Simulation summary

LaSc2LuO6 (R3)
functional: MACE-MPA-0+D3(BJ) (machine-learned potential)
single-crystal elastic constant C44: 71.06 GPa

Nb2CTi (R-3m)
functional: SevenNet-0 (machine-learned potential)
single-crystal elastic constant C44: 18.84 GPa
Poisson's ratio (Hill): 0.400
longitudinal sound velocity vl (polycrystalline): 5.713 km/s
vt (polycrystal): 2.329 km/s
θD from elastic constants: 317.9 K

Ba3SnO4, sheet
functional: PBE+rVV10L
remark: doubtful
ionization potential (IP): 3.12 eV

PdAuAg2 (Pmm2), (001) biaxial strain, ε = -1%
functional: PET-MAD-S 1.6 (machine-learned potential)
energy difference ΔE with respect to the unstrained lattice: 1.689 meV per atom
mean in-plane normal stress in the tension-positive convention: -1.640 GPa